First-principles data

When Be on Al's site in wurtzite AlN (space group P63mc) (net spin 1 μB at charge 0 and 0 μB at charge -1) is calculated with HISS (remark: such values missed their lab check), the Eem^vert (e⁻ capture, initial q = 0) is 3.71 eV, the vertical photoionisation energy for electron release from charge state -1 is 6.49 eV, the photon energy of vertical emission on hole capture at charge -1, if radiative is 0.13 eV and the vertical photoionisation energy for hole release from charge state 0 is 2.91 eV.

When niobium on the zirconium site in monoclinic zirconia (total magnetization (μB): 0 for q = +1, 1 for q = 0) is calculated with HSE06 (remark: such energies were too low in their lab check), the Eem^vert (e⁻ capture, initial q = +1) is 0.56 eV and the vertical photoionisation energy for electron release from charge state 0 is 2.37 eV.

We ran DD-r²SCAN on tungsten on the hafnium site next to a vacancy on the oxygen sublattice in monoclinic hafnium oxide (space group P21/c) (at the O site with 3 Hf neighbors (average distance 2.08 Å), spin moment 2 μB in the 0 charge state and 3 μB in the -1 charge state, with the 0 charge state in a metastable structure) (remark: such values missed their lab check) and found that its Eem^vert (e⁻ capture, initial q = 0) is 0.78 eV and its vertical photoionisation energy for electron release from charge state -1 is 2.91 eV.

When tin on the gallium site next to a vacancy on the oxygen sublattice in beta-gallium oxide (space group C2/m) (on a 6-coordinated Ga (⟨Ga–O⟩ = 2.00 Å) and a 4-coordinated O (⟨O–Ga⟩ = 2.01 Å), M = 1 μB (q = +2) and 0 μB (q = +1), metastable structure at q = +2, +1) is calculated with r²SCAN (remark: one charge is never the lowest (negative U); the pair isn't bound at some charges; such energies were too low in their lab check), the Eem^vert (e⁻ capture, initial q = +2) is 0.36 eV and the vertical photoionisation energy for electron release from charge state +1 is 2.57 eV.

When substitutional carbon next to substitutional platinum in silicon (total magnetization (μB): 0 for q = 0, 1 for q = -1) is calculated with DD-r²SCAN (remark: such values missed their lab check), the Eem^vert (e⁻ capture, initial q = 0) is 0.13 eV, the vertical photoionisation energy for electron release from charge state -1 is 0.34 eV, the photon energy of vertical emission on hole capture at charge -1, if radiative is 0.81 eV and the vertical photoionisation energy for hole release from charge state 0 is 1.02 eV.

We ran DD-r²SCAN on Zr on Si's site next to interstitial O in α-quartz SiO2 (space group P3221) (net spin 2 μB at charge +2 and 1 μB at charge +1) (remark: it has rearranged away from the named sites; such values missed their lab check) and found that its Eem^vert (e⁻ capture, initial q = +2) is 5.89 eV and its vertical photoionisation energy for hole release from charge state +2 is 4.69 eV.

When O on N's site next to interstitial H in beta-Si3N4 (space group P63/m) (on the N site with 3 Si neighbours at a mean 1.74 Å, net spin 1 μB at charge -1 and 0 μB at charge -2, in a metastable form at charge -1) is calculated with DD-r²SCAN (remark: one charge is never the lowest (negative U); it has rearranged away from the named sites; the pair isn't bound at some charges; such values missed their lab check), the Eem^vert (e⁻ capture, initial q = -1) is 0.22 eV, the vertical photoionisation energy for electron release from charge state -2 is 4.27 eV, the photon energy of vertical emission on hole capture at charge -2, if radiative is 2.68 eV and the vertical photoionisation energy for hole release from charge state -1 is 6.73 eV.

We ran DD-r²SCAN on Cr on Ti's site in anatase TiO2 (space group I41/amd) (net spin 2 μB at charge 0 and 3 μB at charge -1) (remark: such values missed their lab check) and found that its Eem^vert (e⁻ capture, initial q = 0) is 0.95 eV and its vertical photoionisation energy for electron release from charge state -1 is 3.15 eV.

We ran DD-r²SCAN on Ge on Hf's site in HfZrO4 (space group Pc) (net spin 1 μB at charge +1 and 0 μB at charge 0) (remark: such values missed their lab check) and found that its Eem^vert (e⁻ capture, initial q = +1) is 3.73 eV.

We ran HISS on C on O's site in rutile SnO2 (space group P42/mnm) (net spin 1 μB at charge +5 and 0 μB at charge +4, in a metastable form at charge +5) (remark: it has rearranged away from the named sites; one charge is never the lowest (negative U); the same atoms are lower as another defect; a lower electronic state was found; an unsure charge correction; such values missed their lab check) and found that its Eem^vert (e⁻ capture, initial q = +5) is 0.96 eV and its vertical photoionisation energy for hole release from charge state +5 is 3.09 eV.

When magnesium on the indium site in bixbyite indium oxide (In site in a shell of 6 O, mean radius 2.19 Å, charge states +1 and 0 with net moments of 2 μB and 1 μB respectively) is calculated with HISS (remark: the same atoms are lower as another defect; such values missed their lab check), the Eem^vert (e⁻ capture, initial q = +1) is 1.20 eV.

When P on Si's site next to a vacancy of Si in zinc-blende SiGe (space group F-43m) (an ordered alloy, net spin 1 μB at charge 0 and 2 μB at charge -1) is calculated with HSE06 (remark: the spin is unsure; the same atoms are lower as another defect; such energies were too low in their lab check), the Eem^vert (e⁻ capture, initial q = 0) is 0.46 eV, the vertical photoionisation energy for electron release from charge state -1 is 0.71 eV, the photon energy of vertical emission on hole capture at charge -1, if radiative is 0.38 eV and the vertical photoionisation energy for hole release from charge state 0 is 0.63 eV.